DFT results

Crystal	Space group	Method	Alloy formation enthalpy from the P-421m parent compounds ScAgSe₂ and ScLiSe₂ [meV per atom]
Sc₄Li₃AgSe₈	I-4	HSE	-0.045